DFT results

r2SCAN meta-GGA gives B solute at the Σ9(114)[1-10] STGB in fcc Rh (A = 1.23 nm² per solute) (remark: not checked against measurements; the fracture surfaces are metastable; the host has moments that may be an artifact) a segregation energy of the interstitial solute to the free surface, referenced to an interstitial site in bulk Rh, most favourable site on either fracture surface (negative favours segregation) of -1.24 eV.

r2SCAN meta-GGA predicts that interfacial H in the Rh(111)/SiO$_2$(0001) coincidence interface (crystalline SiO$_2$, α-quartz structure, O-terminated) (one solute per 0.81 nm² of interface, lattice-matched at 13:4 surface cells with a 13.9° twist, mismatch strain of -1.5% and -1.5% taken up by SiO$_2$) (remark: not checked against measurements; an idealized interface, with no sites tried inside the SiO2; the host has moments that may be an artifact; the fracture surfaces are metastable; the bare oxygen-rich face may have a lower form) has a fracture-surface segregation energy of an interstitial solute relative to bulk Rh, solute on the Rh side (negative if bound) of -0.84 eV.

r2SCAN meta-GGA gives B at the coincidence interface of Rh(111) with Ti-terminated TiN(111) (one solute atom per 1.00 nm², matched at 16:13 surface cells, rotated by 13.9°, TiN strained by -0.4% and -0.4%) (remark: not checked against measurements; an idealized interface, with no sites tried inside the TiN; the conductor would break within itself first) an E$_{seg}$,FS (interstitial site in bulk Rh, solute on the TiN fracture surface, negative if favourable) of 0.94 eV.